Simulation summary

Compound  Symmetry  Theory  Result
magnesium thallium selenide (MgTl₂Se₄)  P-42m  PET-OMAD-S (machine-learned potential)  cell volume per atom 28.6 Å³ per atom
Zr₄S₇Te  R3m  DFT-r2SCAN  reciprocal of the direction-averaged inverse hole effective mass 0.661 m_0